formula & system & functional & remark & mean Born effective charge of Ga along a [e] & mean Born effective charge of Ga along b [e] & mean Born effective charge of Ga along c [e] & mean Born effective charge of O along a [e] & mean Born effective charge of O along b [e] & mean Born effective charge of O along c [e] \\
\hline
(Ga, F) co-substituted perovskite SrZrO$_{3}$ (1 Ga on Zr sites and 1 F on O sites per 8 formula units) & most favorable arrangement found, cell and ions relaxed, space group P1, referred to pseudo-cubic axes a ≤ b ≤ c & PBEsol on r2SCAN+rVV10 geometries & not checked against measurements & 3.96 & 4.00 & 3.28 & -2.76 & -2.76 & -2.64 \\